DFT results

Sr2MnZn2As2O2 (space group I4/mmm) was studied in DFT-r2SCAN, where its average net Bader charge per Sr atom equals 1.52 e, its average net Bader charge per Mn atom equals 1.38 e, its average net Bader charge per Zn atom equals 0.47 e, its average net Bader charge per As atom equals -1.24 e and its average net Bader charge per O atom equals -1.45 e.